Computed values

According to PBE+D3(BJ), WMoP2I2 (space group #187) (P = 2 GPa) has a density of states N(E) averaged over approximately EF ± 0.2 eV of 0.529 states/eV per atom.